{"compound": "hydrogenated amorphous silicon (a-Si:H) containing 10% hydrogen (H12Si108 supercell)", "system": "reaction Si-Si + NH3 → Si-NH2 + H-Si of one molecule with one Si-Si bond, at one 2.49 Å bond picked for a low transition state, with the attacked Si bonded to 4 Si, and the leaving Si to 4 Si at angles of 82°, 111° and 132° to the bond, in the product", "method": "r²SCAN+rVV10", "remark": "a learned potential made the glass", "Si···Si separation between the attacked centre and the departing atom [angstrom]": 3.87, "distance of the molecule's nitrogen atom from the attacked silicon atom [angstrom]": 1.75, "d(N_molecule–H_transferred) [angstrom]": 4.71, "interatomic distance between the departing Si and the migrating H [angstrom]": 1.51}